DFT results

| Formula | Symmetry | Case | Theory | Remark | net spin moment [μB/atom] |
|---|---|---|---|---|---|
| cubic NiO | Fm-3m, No. 225 | -0.8% (110) biaxial strain | GGA-PBEsol | not the ground state | 0.79 |